the gas-phase reaction SiH3(NSi2H6) + H2O → SiH3(OH) + disilazane, NSi2H6: disilylamido / CCSD(T)//PBE0-D3(BJ) (remark: not checked against measurements; the barrier from the reactants' complex may be much higher) / apparent enthalpy barrier of the single step at 298 K, relative to infinitely separated reactants 114.1 kJ mol⁻¹